When gaseous Rh(CNMe) (name: (methyl isocyanide)rhodium) is calculated with binary-encounter-Bethe (BEB) theory on Hartree-Fock orbitals with an ωB97M-V threshold (remark: not checked against measurements; Hartree-Fock's electronic state may differ from DFT's), the Maxwellian-averaged ionization rate coefficient at an electron temperature of 2 eV is 1.2e-15 m³/s, the Maxwellian-averaged ionization rate coefficient at an electron temperature of 3 eV is 5.5e-15 m³/s, the Maxwellian-averaged ionization rate coefficient at an electron temperature of 5 eV is 2.4e-14 m³/s and the Maxwellian-averaged ionization rate coefficient at an electron temperature of 10 eV is 9.6e-14 m³/s.
When gaseous InMe2(NMe2) (name: (dimethylamido)dimethylindium) is calculated with binary-encounter-Bethe (BEB) theory on Hartree-Fock orbitals with an ωB97M-V threshold (remark: not checked against measurements), the Maxwellian-averaged ionization rate coefficient at an electron temperature of 2 eV is 8e-16 m³/s, the Maxwellian-averaged ionization rate coefficient at an electron temperature of 3 eV is 4.8e-15 m³/s, the Maxwellian-averaged ionization rate coefficient at an electron temperature of 5 eV is 2.7e-14 m³/s and the Maxwellian-averaged ionization rate coefficient at an electron temperature of 10 eV is 1.3e-13 m³/s.
We ran binary-encounter-Bethe (BEB) theory on Hartree-Fock orbitals with an ωB97M-V threshold on gaseous AlCl(PH3) (name: chloro(phosphine)aluminium) (remark: not checked against measurements) and found that its Maxwellian-averaged ionization rate coefficient at an electron temperature of 2 eV is 7e-16 m³/s, its Maxwellian-averaged ionization rate coefficient at an electron temperature of 3 eV is 4.4e-15 m³/s, its Maxwellian-averaged ionization rate coefficient at an electron temperature of 5 eV is 2.4e-14 m³/s and its Maxwellian-averaged ionization rate coefficient at an electron temperature of 10 eV is 1e-13 m³/s.
We ran binary-encounter-Bethe (BEB) theory on Hartree-Fock orbitals with an ωB97M-V threshold on gaseous SnMe2(iPr) (name: isopropyldimethyltin) (remark: not checked against measurements) and found that its Maxwellian-averaged ionization rate coefficient at an electron temperature of 2 eV is 9.7e-16 m³/s, its Maxwellian-averaged ionization rate coefficient at an electron temperature of 3 eV is 5.6e-15 m³/s, its Maxwellian-averaged ionization rate coefficient at an electron temperature of 5 eV is 3e-14 m³/s and its Maxwellian-averaged ionization rate coefficient at an electron temperature of 10 eV is 1.4e-13 m³/s.
When gaseous InHF (name: fluorohydridoindium) is calculated with binary-encounter-Bethe (BEB) theory on Hartree-Fock orbitals with an ωB97M-V threshold (remark: not checked against measurements), the Maxwellian-averaged ionization rate coefficient at an electron temperature of 2 eV is 1.9e-16 m³/s, the Maxwellian-averaged ionization rate coefficient at an electron temperature of 3 eV is 1.3e-15 m³/s, the Maxwellian-averaged ionization rate coefficient at an electron temperature of 5 eV is 7.2e-15 m³/s and the Maxwellian-averaged ionization rate coefficient at an electron temperature of 10 eV is 3.5e-14 m³/s.
We ran binary-encounter-Bethe (BEB) theory on Hartree-Fock orbitals with an ωB97M-V threshold on gaseous In(CH2SiMe3)Cl2 (name: dichloro(trimethylsilylmethyl)indium) (remark: not checked against measurements) and found that its Maxwellian-averaged ionization rate coefficient at an electron temperature of 2 eV is 3.8e-16 m³/s, its Maxwellian-averaged ionization rate coefficient at an electron temperature of 3 eV is 3.7e-15 m³/s, its Maxwellian-averaged ionization rate coefficient at an electron temperature of 5 eV is 2.8e-14 m³/s and its Maxwellian-averaged ionization rate coefficient at an electron temperature of 10 eV is 1.6e-13 m³/s.
We ran binary-encounter-Bethe (BEB) theory on Hartree-Fock orbitals with an ωB97M-V threshold on gaseous Ti(NMe2)2(OH)2 (name: bis(dimethylamido)dihydroxotitanium) (remark: not checked against measurements; Hartree-Fock's electronic state may differ from DFT's) and found that its Maxwellian-averaged ionization rate coefficient at an electron temperature of 2 eV is 6.2e-16 m³/s, its Maxwellian-averaged ionization rate coefficient at an electron temperature of 3 eV is 4.3e-15 m³/s, its Maxwellian-averaged ionization rate coefficient at an electron temperature of 5 eV is 2.6e-14 m³/s and its Maxwellian-averaged ionization rate coefficient at an electron temperature of 10 eV is 1.4e-13 m³/s.
When gaseous PtO3 (name: platinum trioxide) is calculated with binary-encounter-Bethe (BEB) theory on Hartree-Fock orbitals with an ωB97M-V threshold (remark: not checked against measurements; its ionization threshold is unsure; Hartree-Fock's electronic state may differ from DFT's), the Maxwellian-averaged ionization rate coefficient at an electron temperature of 2 eV is 5.5e-17 m³/s, the Maxwellian-averaged ionization rate coefficient at an electron temperature of 3 eV is 6.4e-16 m³/s, the Maxwellian-averaged ionization rate coefficient at an electron temperature of 5 eV is 5.7e-15 m³/s and the Maxwellian-averaged ionization rate coefficient at an electron temperature of 10 eV is 3.9e-14 m³/s.
When gaseous Sb(vinyl)3 (name: trivinylantimony) is calculated with binary-encounter-Bethe (BEB) theory on Hartree-Fock orbitals with an ωB97M-V threshold (remark: not checked against measurements), the Maxwellian-averaged ionization rate coefficient at an electron temperature of 2 eV is 8.4e-16 m³/s, the Maxwellian-averaged ionization rate coefficient at an electron temperature of 3 eV is 5.7e-15 m³/s, the Maxwellian-averaged ionization rate coefficient at an electron temperature of 5 eV is 3.2e-14 m³/s and the Maxwellian-averaged ionization rate coefficient at an electron temperature of 10 eV is 1.5e-13 m³/s.
We ran binary-encounter-Bethe (BEB) theory on Hartree-Fock orbitals with an ωB97M-V threshold on gaseous Zr(MeCp) (name: (methylcyclopentadienyl)zirconium) (remark: not checked against measurements; Hartree-Fock's electronic state may differ from DFT's; a ground state's spin is unsure) and found that its Maxwellian-averaged ionization rate coefficient at an electron temperature of 2 eV is 4.4e-15 m³/s, its Maxwellian-averaged ionization rate coefficient at an electron temperature of 3 eV is 1.6e-14 m³/s, its Maxwellian-averaged ionization rate coefficient at an electron temperature of 5 eV is 5.5e-14 m³/s and its Maxwellian-averaged ionization rate coefficient at an electron temperature of 10 eV is 1.9e-13 m³/s.
We ran binary-encounter-Bethe (BEB) theory on Hartree-Fock orbitals with an ωB97M-V threshold on gaseous BCl2(NSi2H6) (name: dichloro(disilylamino)borane) (remark: not checked against measurements) and found that its Maxwellian-averaged ionization rate coefficient at an electron temperature of 2 eV is 2.4e-16 m³/s, its Maxwellian-averaged ionization rate coefficient at an electron temperature of 3 eV is 2.5e-15 m³/s, its Maxwellian-averaged ionization rate coefficient at an electron temperature of 5 eV is 2e-14 m³/s and its Maxwellian-averaged ionization rate coefficient at an electron temperature of 10 eV is 1.1e-13 m³/s.
We ran binary-encounter-Bethe (BEB) theory on Hartree-Fock orbitals with an ωB97M-V threshold on gaseous Hf(OtBu)4 (name: tetrakis(tert-butoxo)hafnium) (remark: not checked against measurements; Hartree-Fock's electronic state may differ from DFT's) and found that its Maxwellian-averaged ionization rate coefficient at an electron temperature of 2 eV is 7.8e-16 m³/s, its Maxwellian-averaged ionization rate coefficient at an electron temperature of 3 eV is 7.2e-15 m³/s, its Maxwellian-averaged ionization rate coefficient at an electron temperature of 5 eV is 5.3e-14 m³/s and its Maxwellian-averaged ionization rate coefficient at an electron temperature of 10 eV is 3.1e-13 m³/s.
We ran binary-encounter-Bethe (BEB) theory on Hartree-Fock orbitals with an ωB97M-V threshold on gaseous BBr2 (name: boron dibromide) (remark: not checked against measurements) and found that its Maxwellian-averaged ionization rate coefficient at an electron temperature of 2 eV is 3.6e-16 m³/s, its Maxwellian-averaged ionization rate coefficient at an electron temperature of 3 eV is 2.6e-15 m³/s, its Maxwellian-averaged ionization rate coefficient at an electron temperature of 5 eV is 1.6e-14 m³/s and its Maxwellian-averaged ionization rate coefficient at an electron temperature of 10 eV is 7.5e-14 m³/s.
We ran binary-encounter-Bethe (BEB) theory on Hartree-Fock orbitals with an ωB97M-V threshold on gaseous WF2Cl4 (name: tetrachlorodifluorotungsten) (remark: not checked against measurements; Hartree-Fock's electronic state may differ from DFT's) and found that its Maxwellian-averaged ionization rate coefficient at an electron temperature of 2 eV is 1.4e-16 m³/s, its Maxwellian-averaged ionization rate coefficient at an electron temperature of 3 eV is 1.7e-15 m³/s, its Maxwellian-averaged ionization rate coefficient at an electron temperature of 5 eV is 1.5e-14 m³/s and its Maxwellian-averaged ionization rate coefficient at an electron temperature of 10 eV is 9.4e-14 m³/s.
When gaseous SnMe(NH2) (name: amido(methyl)tin) is calculated with binary-encounter-Bethe (BEB) theory on Hartree-Fock orbitals with an ωB97M-V threshold (remark: not checked against measurements), the Maxwellian-averaged ionization rate coefficient at an electron temperature of 2 eV is 6.4e-16 m³/s, the Maxwellian-averaged ionization rate coefficient at an electron temperature of 3 eV is 3.8e-15 m³/s, the Maxwellian-averaged ionization rate coefficient at an electron temperature of 5 eV is 2e-14 m³/s and the Maxwellian-averaged ionization rate coefficient at an electron temperature of 10 eV is 8.4e-14 m³/s.
When gaseous P(tBu)Cl2 (name: (tert-butyl)dichlorophosphine) is calculated with binary-encounter-Bethe (BEB) theory on Hartree-Fock orbitals with an ωB97M-V threshold (remark: not checked against measurements), the Maxwellian-averaged ionization rate coefficient at an electron temperature of 2 eV is 3.8e-16 m³/s, the Maxwellian-averaged ionization rate coefficient at an electron temperature of 3 eV is 3.3e-15 m³/s, the Maxwellian-averaged ionization rate coefficient at an electron temperature of 5 eV is 2.3e-14 m³/s and the Maxwellian-averaged ionization rate coefficient at an electron temperature of 10 eV is 1.3e-13 m³/s.
We ran binary-encounter-Bethe (BEB) theory on Hartree-Fock orbitals with an ωB97M-V threshold on gaseous SeBr3 (name: selenium tribromide) (remark: not checked against measurements) and found that its Maxwellian-averaged ionization rate coefficient at an electron temperature of 2 eV is 4.8e-16 m³/s, its Maxwellian-averaged ionization rate coefficient at an electron temperature of 3 eV is 4e-15 m³/s, its Maxwellian-averaged ionization rate coefficient at an electron temperature of 5 eV is 2.5e-14 m³/s and its Maxwellian-averaged ionization rate coefficient at an electron temperature of 10 eV is 1.2e-13 m³/s.
When gaseous SiMe(SiH3) (name: methyl(silyl)silicon) is calculated with binary-encounter-Bethe (BEB) theory on Hartree-Fock orbitals with an ωB97M-V threshold (remark: not checked against measurements), the Maxwellian-averaged ionization rate coefficient at an electron temperature of 2 eV is 7.4e-16 m³/s, the Maxwellian-averaged ionization rate coefficient at an electron temperature of 3 eV is 4.4e-15 m³/s, the Maxwellian-averaged ionization rate coefficient at an electron temperature of 5 eV is 2.3e-14 m³/s and the Maxwellian-averaged ionization rate coefficient at an electron temperature of 10 eV is 9.8e-14 m³/s.
When gaseous TaHF2 (name: difluorohydridotantalum) is calculated with binary-encounter-Bethe (BEB) theory on Hartree-Fock orbitals with an ωB97M-V threshold (remark: not checked against measurements; Hartree-Fock's electronic state may differ from DFT's; a ground state's spin is unsure), the Maxwellian-averaged ionization rate coefficient at an electron temperature of 2 eV is 2.6e-16 m³/s, the Maxwellian-averaged ionization rate coefficient at an electron temperature of 3 eV is 1.7e-15 m³/s, the Maxwellian-averaged ionization rate coefficient at an electron temperature of 5 eV is 9.4e-15 m³/s and the Maxwellian-averaged ionization rate coefficient at an electron temperature of 10 eV is 4.5e-14 m³/s.
We ran binary-encounter-Bethe (BEB) theory on Hartree-Fock orbitals with an ωB97M-V threshold on gaseous NbCl5(OH2) (name: aquapentachloroniobium) (remark: not checked against measurements; Hartree-Fock's electronic state may differ from DFT's) and found that its Maxwellian-averaged ionization rate coefficient at an electron temperature of 2 eV is 2.7e-16 m³/s, its Maxwellian-averaged ionization rate coefficient at an electron temperature of 3 eV is 2.9e-15 m³/s, its Maxwellian-averaged ionization rate coefficient at an electron temperature of 5 eV is 2.3e-14 m³/s and its Maxwellian-averaged ionization rate coefficient at an electron temperature of 10 eV is 1.3e-13 m³/s.
When gaseous P2 (name: diphosphorus) is calculated with binary-encounter-Bethe (BEB) theory on Hartree-Fock orbitals with an ωB97M-V threshold (remark: not checked against measurements), the Maxwellian-averaged ionization rate coefficient at an electron temperature of 2 eV is 3.5e-16 m³/s, the Maxwellian-averaged ionization rate coefficient at an electron temperature of 3 eV is 2.6e-15 m³/s, the Maxwellian-averaged ionization rate coefficient at an electron temperature of 5 eV is 1.5e-14 m³/s and the Maxwellian-averaged ionization rate coefficient at an electron temperature of 10 eV is 6.7e-14 m³/s.
We ran binary-encounter-Bethe (BEB) theory on Hartree-Fock orbitals with an ωB97M-V threshold on gaseous NbO (name: niobium monoxide) (remark: not checked against measurements; Hartree-Fock's electronic state may differ from DFT's) and found that its Maxwellian-averaged ionization rate coefficient at an electron temperature of 2 eV is 9.3e-16 m³/s, its Maxwellian-averaged ionization rate coefficient at an electron temperature of 3 eV is 4.4e-15 m³/s, its Maxwellian-averaged ionization rate coefficient at an electron temperature of 5 eV is 1.8e-14 m³/s and its Maxwellian-averaged ionization rate coefficient at an electron temperature of 10 eV is 6.6e-14 m³/s.
When gaseous WOCl4 (name: tetrachlorooxotungsten) is calculated with binary-encounter-Bethe (BEB) theory on Hartree-Fock orbitals with an ωB97M-V threshold (remark: not checked against measurements; Hartree-Fock's electronic state may differ from DFT's), the Maxwellian-averaged ionization rate coefficient at an electron temperature of 2 eV is 1.7e-16 m³/s, the Maxwellian-averaged ionization rate coefficient at an electron temperature of 3 eV is 1.9e-15 m³/s, the Maxwellian-averaged ionization rate coefficient at an electron temperature of 5 eV is 1.6e-14 m³/s and the Maxwellian-averaged ionization rate coefficient at an electron temperature of 10 eV is 9.9e-14 m³/s.
We ran binary-encounter-Bethe (BEB) theory on Hartree-Fock orbitals with an ωB97M-V threshold on gaseous VOBr3 (name: tribromooxovanadium) (remark: not checked against measurements; Hartree-Fock's electronic state may differ from DFT's) and found that its Maxwellian-averaged ionization rate coefficient at an electron temperature of 2 eV is 2.7e-16 m³/s, its Maxwellian-averaged ionization rate coefficient at an electron temperature of 3 eV is 2.6e-15 m³/s, its Maxwellian-averaged ionization rate coefficient at an electron temperature of 5 eV is 1.9e-14 m³/s and its Maxwellian-averaged ionization rate coefficient at an electron temperature of 10 eV is 1e-13 m³/s.
When gaseous W(C2H4)(CO)5 (name: pentacarbonyl(ethylene)tungsten) is calculated with binary-encounter-Bethe (BEB) theory on Hartree-Fock orbitals with an ωB97M-V threshold (remark: not checked against measurements; its ionization threshold is unsure; Hartree-Fock's electronic state may differ from DFT's), the Maxwellian-averaged ionization rate coefficient at an electron temperature of 2 eV is 1.1e-15 m³/s, the Maxwellian-averaged ionization rate coefficient at an electron temperature of 3 eV is 6e-15 m³/s, the Maxwellian-averaged ionization rate coefficient at an electron temperature of 5 eV is 3.1e-14 m³/s and the Maxwellian-averaged ionization rate coefficient at an electron temperature of 10 eV is 1.5e-13 m³/s.
When gaseous Mo(CO)2(CNMe) (name: dicarbonyl(methyl isocyanide)molybdenum) is calculated with binary-encounter-Bethe (BEB) theory on Hartree-Fock orbitals with an ωB97M-V threshold (remark: not checked against measurements; Hartree-Fock's electronic state may differ from DFT's), the Maxwellian-averaged ionization rate coefficient at an electron temperature of 2 eV is 1.7e-15 m³/s, the Maxwellian-averaged ionization rate coefficient at an electron temperature of 3 eV is 8.1e-15 m³/s, the Maxwellian-averaged ionization rate coefficient at an electron temperature of 5 eV is 3.5e-14 m³/s and the Maxwellian-averaged ionization rate coefficient at an electron temperature of 10 eV is 1.4e-13 m³/s.
We ran binary-encounter-Bethe (BEB) theory on Hartree-Fock orbitals with an ωB97M-V threshold on gaseous V(NH2)4 (name: tetraamidovanadium) (remark: not checked against measurements; its ionization threshold is unsure; Hartree-Fock's electronic state may differ from DFT's) and found that its Maxwellian-averaged ionization rate coefficient at an electron temperature of 2 eV is 6.4e-16 m³/s, its Maxwellian-averaged ionization rate coefficient at an electron temperature of 3 eV is 3.9e-15 m³/s, its Maxwellian-averaged ionization rate coefficient at an electron temperature of 5 eV is 2.1e-14 m³/s and its Maxwellian-averaged ionization rate coefficient at an electron temperature of 10 eV is 1e-13 m³/s.
We ran binary-encounter-Bethe (BEB) theory on Hartree-Fock orbitals with an ωB97M-V threshold on gaseous WF(OH) (name: fluoro(hydroxo)tungsten) (remark: not checked against measurements; Hartree-Fock's electronic state may differ from DFT's; a ground state's spin is unsure) and found that its Maxwellian-averaged ionization rate coefficient at an electron temperature of 2 eV is 4.6e-16 m³/s, its Maxwellian-averaged ionization rate coefficient at an electron temperature of 3 eV is 2.7e-15 m³/s, its Maxwellian-averaged ionization rate coefficient at an electron temperature of 5 eV is 1.3e-14 m³/s and its Maxwellian-averaged ionization rate coefficient at an electron temperature of 10 eV is 5.7e-14 m³/s.
When gaseous GeBrI2 (name: bromodiiodogermyl radical) is calculated with binary-encounter-Bethe (BEB) theory on Hartree-Fock orbitals with an ωB97M-V threshold (remark: not checked against measurements), the Maxwellian-averaged ionization rate coefficient at an electron temperature of 2 eV is 7.8e-16 m³/s, the Maxwellian-averaged ionization rate coefficient at an electron temperature of 3 eV is 5.8e-15 m³/s, the Maxwellian-averaged ionization rate coefficient at an electron temperature of 5 eV is 3.4e-14 m³/s and the Maxwellian-averaged ionization rate coefficient at an electron temperature of 10 eV is 1.5e-13 m³/s.
We ran binary-encounter-Bethe (BEB) theory on Hartree-Fock orbitals with an ωB97M-V threshold on gaseous MgO (name: magnesium monoxide) (remark: not checked against measurements; spin-contaminated) and found that its Maxwellian-averaged ionization rate coefficient at an electron temperature of 2 eV is 5.9e-16 m³/s, its Maxwellian-averaged ionization rate coefficient at an electron temperature of 3 eV is 2.9e-15 m³/s, its Maxwellian-averaged ionization rate coefficient at an electron temperature of 5 eV is 1.2e-14 m³/s and its Maxwellian-averaged ionization rate coefficient at an electron temperature of 10 eV is 4.4e-14 m³/s.
We ran binary-encounter-Bethe (BEB) theory on Hartree-Fock orbitals with an ωB97M-V threshold on gaseous OsH4 (name: osmium tetrahydride) (remark: not checked against measurements; Hartree-Fock's electronic state may differ from DFT's) and found that its Maxwellian-averaged ionization rate coefficient at an electron temperature of 2 eV is 3.4e-16 m³/s, its Maxwellian-averaged ionization rate coefficient at an electron temperature of 3 eV is 2.4e-15 m³/s, its Maxwellian-averaged ionization rate coefficient at an electron temperature of 5 eV is 1.4e-14 m³/s and its Maxwellian-averaged ionization rate coefficient at an electron temperature of 10 eV is 6.5e-14 m³/s.
We ran binary-encounter-Bethe (BEB) theory on Hartree-Fock orbitals with an ωB97M-V threshold on gaseous BiI3 (name: bismuth triiodide) (remark: not checked against measurements) and found that its Maxwellian-averaged ionization rate coefficient at an electron temperature of 2 eV is 1.2e-15 m³/s, its Maxwellian-averaged ionization rate coefficient at an electron temperature of 3 eV is 8.2e-15 m³/s, its Maxwellian-averaged ionization rate coefficient at an electron temperature of 5 eV is 4.5e-14 m³/s and its Maxwellian-averaged ionization rate coefficient at an electron temperature of 10 eV is 1.9e-13 m³/s.